DFT results

PdAsS (Pca2$_{1}$, no. 29), wavelength: 633, thickness: 10
functional: PBEsol
minimum plasma energy over polarizations: 3.23 eV
reflectance R at λ = 633 nm: 49 %
localized surface plasmon resonance quality factor −ε$_{1}$/ε$_{2}$ at 633 nm: 0.00
CIELAB lightness: 74
redness (a*): 3
b* (yellowness/blueness): -1